| Compound | System | Functional | Remark | Result |
|---|---|---|---|---|
| Ir(hfac)(CO) adsorbed on Ir(100) | hfac: hexafluoroacetylacetonate | r²SCAN+rVV10//rev-vdW-DF2 | the same calculation in rev-vdW-DF2 missed its lab check; a bond is so stretched that an adsorbate may be little more than its pieces | formation energy referenced to solid Ir and gas-phase CH4, H2O, HF and H2 9.70 eV |
| NH2 adsorbed on Rh(211) precovered with 1.7 acac per nm² | 1.78 nm² cell, acac: acetylacetonate | RPBE//rev-vdW-DF2 | the same calculation in rev-vdW-DF2 missed its lab check on clean surfaces | formation energy (reference species: NH3(g), H2(g)) -0.42 eV |
| CH3CH(CH2)CH3 on Al/Ru-terminated RuAl(110) | - | r²SCAN+rVV10//rev-vdW-DF2 | the same calculation in rev-vdW-DF2 missed its lab check; the slab's lower magnetic state isn't used | formation energy (reference species: CH4(g), H2(g)) 1.90 eV |
| CH3O adsorbed on Ru(10-15) precovered with 2.2 tmm per nm² | 1.35 nm² cell, tmm: trimethylenemethane | RPBE//rev-vdW-DF2 | the same calculation in rev-vdW-DF2 missed its lab check on clean surfaces; the layer rearranges into a lower form than its reference; the search may have missed a lower arrangement of the layer | formation energy taking CH4(g), H2O(g) and H2(g) as reference states 0.93 eV; adsorption energy difference from the bare surface (positive if weaker) 0.27 eV |